Within PBEsol, a (0 1 0)-oriented surface of Bi3TeSe3 in P2_1/m, #11 (4.0 Å thick) is found to have a mean density of states in a window of roughly ±0.2 eV centred on EF of 0.193 states/eV per atom.

A (1 0 0)-oriented surface of Ta3WMo2 in Cmmm, #65 (6.9 Å thick) was studied in HSEsol+SOC (remark: doubtful), where its mean density of states in a window of roughly ±0.2 eV centred on EF equals 0.805 states/eV per atom.

LuPo in Fm-3m, #225 was studied in r²SCAN-L (remark: doubtful: it includes the strain energy of another functional's geometry), where its formation energy per atom equals -0.72 eV per atom.

Within PBEsol, the (010) surface of Fe3Si4 in C2/m (9.0 Å film) (remark: doubtful: the cells may be in different spin or electronic states, so their differences needn't come from the stated change) is found to have a mean density of states in a window of roughly ±0.2 eV centred on EF of 0.829 states/eV per atom and a DOS spin polarization near EF of -16.98 %.

Within r2SCAN, a substitutional Pd impurity at the Cu site (Pd(Cu)) in RuIrCuAl in P4mm, #99 (sublattice concentration 1/8) is found to have a ΔE_sub of -0.41 eV.

Within r2SCAN, ScCuS2 in P3m1, #156 is found to have an elastic stiffness coefficient c44 of 31.16 GPa, a VRH Poisson's ratio of 0.304, a polycrystalline P-wave velocity of 6.068 km s⁻¹, a transverse elastic wave velocity in the polycrystal of 3.218 km s⁻¹ and a ΘD (elastic) of 407.8 K.

A (1 1 0)-oriented surface of RuPdGa2 in P4/mmm, #123 (8.6 Å thick) was studied in LDA (remark: doubtful: it includes the strain energy of another functional's geometry), where its γ_surf equals 1.73 J m-2.

A neutral Y vacancy in YAlGe in I4/mmm (30-atom cell) was studied in optB88-vdW, where its mean density of states in a window of roughly ±0.4 eV centred on EF equals 0.402 states/eV per atom.

Within MS-PBEl, Nb2MoNi in P4/mmm, #123 is found to have a mean density of states in a window of roughly ±0.2 eV centred on EF of 0.947 states/eV per atom and a mean magnitude of the group velocity on the Fermi surface of 3.240 10⁵ m/s.

β-TaRu was studied in PBEsol, where its mean density of states in a window of roughly ±0.4 eV centred on EF equals 1.328 states/eV per atom.

Within r²SCAN+SOC, a (0 1 0)-oriented surface of SrAu2Sn2 in P2_1/m, #11 (9.2 Å thick) (remark: doubtful: it includes the strain energy of another functional's geometry) is found to have a γ_surf of 0.68 J m-2.

A substitutional Pb impurity at the Al site (Pb(Al)) in ScTiCu4GaAl in P4/mmm, #123 (sublattice concentration 1/4) was studied in GAM (remark: doubtful: it includes the strain energy of another functional's geometry), where its ΔE_sub equals 1.88 eV.

Within PBEsol, RaCo2F6 in P-31m, #162 is found to have a lattice parameter a of 5.349 angstrom and a unit cell dimension c of 5.754 angstrom.

A substitutional P impurity at the Ni site (P(Ni)) in wolframite NiWO4 (sublattice concentration 1/4) was studied in r2SCAN (remark: not the ground state), where its total magnetic moment per cell equals 5 μ_B and its maximum local spin moment equals 1.674 μ_B.

Within optPBE-vdW, a substitutional P impurity at the O site (P(O)) (site 4 of 4) in RbSO4F in P-1, #2 (sublattice concentration 1/16) is found to have a total magnetic moment per cell of 1 μ_B and a maximum local spin moment of 0.391 μ_B.

V6Mo2Mn in C2/m was studied in r2SCAN, where its atomic volume equals 13.4 Å³ per atom.

A (1 1 0)-oriented surface of WPt4 in I4/m, #87 (8.8 Å thick) was studied in r2SCAN, where its mean nearest-neighbour (NN) spacing equals 2.656 angstrom, its z_max − z_min of the slab's atomic positions equals 7.582 angstrom and its shortest interatomic distance equals 2.635 angstrom.

Within HSE06, a neutral Ti vacancy (V(Ti)) in CrTiHfN3 in P3m1, #156 (24-atom supercell, elemental reference states) (remark: not the ground state; doubtful: it includes the strain energy of another functional's geometry) is found to have an E_f of 2.71 eV.

Neutral interstitial H (H(i)) in Sc6Sn2O in P-3m1, #164 (27-atom supercell, elemental reference states) was studied in PET-MAD-S 1.6 (machine-learned potential), where its E_f equals -0.48 eV.

Within PBEsol, the (010) surface of Sr3As2 in Immm (8.9 Å film) is found to have a γ_surf of 0.44 J m-2.

Within rVV10, a neutral Se interstitial in ZrReSe4 in P-1 (36-atom cell) is found to have a mean density of states in a window of roughly ±0.4 eV centred on EF of 0.447 states/eV per atom.

A (1 0 0)-oriented surface of LuCuCoP2 in I-4m2, #119 (7.5 Å thick) was studied in r2SCAN, where its E_vac − EF equals 3.95 eV.

Ti2VMoC4 in R3m was studied in PBEsol, where its elastic stiffness coefficient c33 equals 534.0 GPa, its elastic stiffness coefficient c44 equals 222.9 GPa, its VRH Poisson's ratio equals 0.227, its polycrystalline P-wave velocity equals 9.598 km s⁻¹, its transverse elastic wave velocity in the polycrystal equals 5.704 km s⁻¹ and its ΘD (elastic) equals 883.4 K.

An isolated sheet of HgPtCl6 in C2/m, #12 (3 monolayers) was studied in HSE06+D3, where its mean nearest-neighbour (NN) spacing equals 2.349 angstrom, its separation of the outermost nuclei along the surface normal equals 13.93 angstrom and its mean interlayer d-spacing equals 5.339 angstrom.